First-principles data

According to r²SCAN+rVV10 with HSE06 band edges, Fm-3m ZrO2(110) on Fm-3m KI(110) has a valence band lineup (film measured from the substrate) of -1.14 eV and a conduction band lineup (film measured from the substrate) of -0.855 eV. At the r²SCAN+rVV10 level, rhombohedral barium titanate (11$\bar{2}$0) grown on tetragonal tin dioxide (110), lattice match 4 shows a W$_{sep}$ of 1.70 J m⁻², a minimum interfacial distance of 2.02 Å and an interface dipole barrier of -1.51 eV. According to r²SCAN+rVV10 with HSE06 band edges, tetragonal trinickel phosphide (110) on top of trigonal BaMg$_2$Bi$_2$(0001) (remark: this method failed a lab check: a barrier's change between two metals on one substrate) has a Schottky barrier to the conduction band of 0.385 eV. At the r²SCAN+rVV10 level, tetragonal molybdenum disilicide (101) grown on hexagonal indium nitride (10$\bar{1}$0) shows a minimum interfacial distance of 1.70 Å and an interface dipole barrier of 0.519 eV. Experimentally, (In0.25Ga0.75)2O3 (alloy) has a band gap of 4.55 eV (PLD film). At the G0W0 with the Bethe-Salpeter equation (from r²SCAN) level, InGa3O6 (P-1) shows a calculated optical bandgap at the G0W0/BSE level of 4.14 eV, a lowest direct exciton energy (G0W0+BSE) of 4.18 eV and a calculated exciton binding energy included in the optical gap of 0.23 eV. According to r²SCAN+rVV10 with HSE06 band edges, tetragonal Mn$_2$Au(001) on top of cubic silicon(111) (remark: this method failed a lab check: a barrier's change between two metals on one substrate) has a Schottky barrier to the conduction band of 0.682 eV and a Schottky barrier to the valence band of 0.433 eV. According to r²SCAN+rVV10, hexagonal magnesium(10$\bar{1}$0) grown on tetragonal Ir$_3$Si(101) has a W$_{sep}$ of 3.42 J m⁻², a minimum interfacial distance of 2.51 Å and an interfacial contact potential of -1.51 eV. At the r²SCAN+rVV10 with HSE06 band edges level, the rhombohedral RbTbS$_2$(0001)/trigonal magnesium iodide (0001) interface (remark: 4f levels left out) shows a valence band lineup (film measured from the substrate) of 3.79 eV and a conduction band lineup (film measured from the substrate) of 2.77 eV. At the r²SCAN+rVV10 level, rhombohedral neodymium aluminate (01$\bar{1}$2) grown on tetragonal strontium molybdate (001) shows a minimum interfacial distance of 2.35 Å. According to r²SCAN+rVV10, rock-salt thorium monophosphide (100) grown on monoclinic Ni$_3$Sn$_4$(001) has a W$_{sep}$ of 1.65 J m⁻², a minimum interfacial distance of 3.15 Å and an interfacial contact potential of -1.49 eV. According to r²SCAN+rVV10, pyrite-type platinum diarsenide (100) grown on tetragonal AlInAs$_2$(001) [zincblende (100)] has a W$_{sep}$ of 1.17 J m⁻², a minimum interfacial distance of 2.48 Å and an interface dipole barrier of 1.44 eV. According to r²SCAN+rVV10, Cu(001) on Y2SiO5(−111) (X2 oxyorthosilicate structure) (remark: this method failed a lab check: a work of adhesion's change between two substrates) has a W$_{sep}$ of 1.06 J m⁻², a work of adhesion (lesser of the work of separation and twice the metal surface energy) of 1.06 J m⁻² and a contact angle of 119 °. According to r²SCAN+rVV10 with HSE06 band edges, the tetragonal nickel fluoride (100)/trigonal tellurium(10$\bar{1}$0) interface has a valence band lineup (film measured from the substrate) of -3.67 eV and a conduction band lineup (film measured from the substrate) of 1.91 eV. At the r²SCAN+rVV10 level, fcc nickel(100) grown on ferroelectric orthorhombic zirconia(110), lattice match 2 shows a minimum interfacial distance of 1.88 Å and an interface dipole barrier of 1.25 eV. At the r²SCAN+rVV10 with HSE06 band edges level, Pnma LaScO3(111) on Pnma BaCu2S2(001) shows a valence band lineup (film measured from the substrate) of -2.12 eV and a conduction band lineup (film measured from the substrate) of 1.68 eV. At the HSE06 with r²SCAN's spin-orbit shift level, a vertical tin selenide/molybdenum disulfide heterostructure of monolayers shows a calculated bandgap of the bottom layer of 2.07 eV and a calculated bandgap of the top layer of 1.51 eV. According to r²SCAN+rVV10, cubic barium fluoride (110) grown on antiperovskite Na$_3$OCl(110) has a W$_{sep}$ of 0.910 J m⁻², a minimum interfacial distance of 2.24 Å and an interface dipole barrier of 0.721 eV. At the r²SCAN+rVV10 with HSE06 band edges level, Fm-3m Cu(111) on P-62m NaO(10-10), fit 2 (remark: this method failed a lab check: a barrier's change between two metals on one substrate) shows a Schottky barrier to the conduction band of 1.55 eV and a Schottky barrier to the valence band of 2.42 eV. According to r²SCAN+rVV10 with HSE06 band edges, the tetragonal zinc tin arsenide (100)/orthorhombic Cs$_2$Se$_3$(010) interface has a valence band lineup (film measured from the substrate) of 0.761 eV and a conduction band lineup (film measured from the substrate) of -0.234 eV. According to r²SCAN+rVV10, cubic PtAl(111) grown on rhombohedral antimony(0001) has a W$_{sep}$ of 1.52 J m⁻² and a minimum interfacial distance of 2.59 Å. At the DFT-r2SCAN level, the a-SiO$_2$/a-HfO$_2$ interface with P–Sr oxide interlayer (cation ratio 75:25) (remark: a learned potential made the glass) shows a threshold-voltage change (ΔV$_{TH}$) of -0.526 V, an increase in total thickness (Δd) of 3.51 Å and a ΔE per cation vs. crystalline oxide of -1.21 eV. According to r²SCAN+rVV10, Cmc21 WP2(021) on R-3 MgPSe3(0001) has a minimum interfacial distance of 3.35 Å and an interface dipole barrier of 0.276 eV. According to r²SCAN+rVV10, platinum(001) bonded to lithium niobate (11$\bar{2}$0) (remark: this method failed a lab check: a work of adhesion's change between two substrates) has a W$_{sep}$ of 1.13 J m⁻², a work of adhesion (lesser of the work of separation and twice the metal surface energy) of 1.13 J m⁻² and a contact angle of 123 °. At the r²SCAN+rVV10 level, fcc copper(100) grown on hexagonal SrAs(10$\bar{1}$0) shows a minimum interfacial distance of 2.46 Å and an interface dipole barrier of 1.85 eV. At the r²SCAN+rVV10 level, I41/amd MoB(001) on F-43m InSb(100), fit 2 shows a minimum interfacial distance of 2.40 Å and an interface dipole barrier of 0.571 eV. According to r²SCAN+rVV10, tetragonal titanium trialuminide (001) grown on tetragonal magnesium silicon arsenide (101) has a minimum interfacial distance of 2.48 Å and an interface dipole barrier of -0.0195 eV. At the r²SCAN+rVV10 level, P63/mmc Mg(10-11) on I4/m Ti4O5(101), fit 3 shows a W$_{sep}$ of 1.87 J m⁻², a minimum interfacial distance of 2.12 Å and an interfacial contact potential of 0.393 eV. According to r²SCAN+rVV10 with HSE06 band edges, the monoclinic zinc tungstate (010)/orthorhombic Si$_2$CN$_4$(100) interface has a valence band lineup (film measured from the substrate) of -1.53 eV and a conduction band lineup (film measured from the substrate) of -2.95 eV. At the r²SCAN+rVV10 with HSE06 band edges level, P6/mmm HfB2(10-11) on Fm-3m CaO(100) (remark: this method failed a lab check: a barrier's change between two metals on one substrate) shows a Schottky barrier to the conduction band of 2.01 eV and a Schottky barrier to the valence band of 3.31 eV. According to r²SCAN+rVV10, orthorhombic barium titanate (010) grown on cubic titanium nickel tin (110) has a W$_{sep}$ of 2.23 J m⁻², a minimum interfacial distance of 1.83 Å and an interface dipole barrier of -1.38 eV. At the r²SCAN+rVV10 with HSE06 band edges level, the spinel zinc rhodium oxide (100)/cubic silver bromide (100) interface shows a valence band lineup (film measured from the substrate) of -0.949 eV and a conduction band lineup (film measured from the substrate) of 0.0406 eV. At the r²SCAN+rVV10 with HSE06 band edges level, a vertical zirconium nitride chloride/hafnium nitride bromide heterostructure of monolayers shows a conduction band lineup (top layer measured from the bottom layer) of -0.514 eV.